Simulation summary

tetragonal CaMg₃SiN₄ (I4₁/a), O_N center, at (0.09, 0.42, 0.18), Wyckoff 16f, defect E_form minimized over allowed chemical potentials by r2SCAN with HSE06 band edges -> formation energy with the Fermi level at midgap 0.38 eV